compound  symmetry  functional  volume [Å³ per atom]
6H-barium germanate  P6_3/mmc  r2SCAN meta-GGA  12.4
CsMgP  P4/nmm  r2SCAN meta-GGA  29.2